Be3In (space group P-6m2), on the lattice of Be3Al | MACE-MPA-0 (machine-learned potential) (remark: doubtful: it relaxed to a cell whose proportions differ from the given one's by over 8%; without LO-TO splitting) | top zone-centre optical mode: 694 cm^-1
ScB3O6 (space group C2, No. 5) | DFT-PBE (remark: without LO-TO splitting) | top zone-centre optical mode: 1482 cm^-1
TaNbP2 (space group Imm2) | DFT-PBE (remark: without LO-TO splitting) | top zone-centre optical mode: 392 cm^-1
Hg5S3Te2 (space group R3m, No. 160) | PET-OMat-S (machine-learned potential) (remark: without LO-TO splitting) | top zone-centre optical mode: 251 cm^-1
Sn2Ge2S7Se (space group P3m1) | PET-OMat-S+D3(BJ) (machine-learned potential) (remark: without LO-TO splitting) | top zone-centre optical mode: 379 cm^-1
BaPtSb (space group P-6m2, No. 187) | DFT-PBEsol (remark: without LO-TO splitting) | top zone-centre optical mode: 179 cm^-1
LiCu4PAs2 (space group P4/mmm, No. 123) | PET-MAD-S 1.6 (machine-learned potential) (remark: without LO-TO splitting) | top zone-centre optical mode: 508 cm^-1
WCrGe2Si2 (space group Amm2, No. 38) | MACE-MPA-0 (machine-learned potential) (remark: without LO-TO splitting) | top zone-centre optical mode: 325 cm^-1